Calculated properties

Crystal	Case	Theory	Remark	Work function shift ΔΦ on coating [eV]
clean Cu(111)	ordered monolayer of C6H6O (R-OH → RO* + ½ H2, R = phenyl), 3.64 molecules/nm², 1 per cell	rev-vdW-DF2	this kind of calculation missed its lab check; such changes were mostly too negative	-0.56